Calculated properties

1. PbAs2O6 [P-31m]: r²SCAN in-plane (ab) hole effective mass 0.97 m_e, hole mass parallel to the c-axis 0.39 m_e
2. BaCaZnBi$_2$ [#36]: r2SCAN+rVV10 hole mass parallel to the c-axis 0.13 m_e, hole effective mass along the a axis 0.64 m_e, hole effective mass along b 0.73 m_e
3. La$_2$InGaO$_6$ [#14]: r²SCAN hole effective mass along b 2.7 m_e, hole mass along an axis tilted 5° from [10$\bar{1}$] 3.5 m_e, valence-band hole effective mass at an angle of 25° to the reciprocal axis a* 4.4 m_e
4. K3Bi3SnS8 [R-3m]: r2SCAN+rVV10 in-plane (ab) hole effective mass 1.4 m_e, hole mass parallel to the c-axis 14 m_e
5. NaLiPdSe$_2$ [#36]: r²SCAN hole effective mass along b 0.99 m_e, hole mass parallel to the c-axis 1.2 m_e, hole effective mass along the a axis 1.5 m_e
6. Tl2Pb2US6 [C2/m, No. 12]: r2SCAN+rVV10 hole effective mass along b 0.82 m_e, hole mass along an axis tilted 11° from [10$\bar{1}$] 1.8 m_e, hole mass along an axis tilted 9° from [101] 6.1 m_e
7. Rb2KPuO5 [Immm]: r²SCAN hole effective mass along b 3.7 m_e, hole mass parallel to the c-axis 4.7 m_e, hole effective mass along the a axis 6.6 m_e
8. YAg$_3$Sc$_2$S$_6$ [#12]: r²SCAN m$_h$* (12° from c) 0.48 m_e, hole effective mass along b 1.2 m_e, valence-band hole effective mass at an angle of 12° to the reciprocal axis a* 4.0 m_e
9. C7H7N3OS [P-1]: r2SCAN+rVV10 effective mass of holes at 10° to the b-axis 2.0 m_e, hole effective mass at 6° from the a axis 8.8 m_e
10. strontium metaborate [#60]: r²SCAN hole effective mass along b 1.6 m_e, hole effective mass along the a axis 6.3 m_e, hole mass parallel to the c-axis 11 m_e
11. Na3Sr3TcO8 [R-3m]: r²SCAN in-plane (ab) hole effective mass 2.4 m_e, hole mass parallel to the c-axis 11 m_e
12. Ba2SrY2Cu2PtO10 [C2/m]: r²SCAN hole effective mass along b 3.4 m_e, hole effective mass at 7° from the a axis 4.4 m_e, hole effective mass at 7° from the c* axis 35 m_e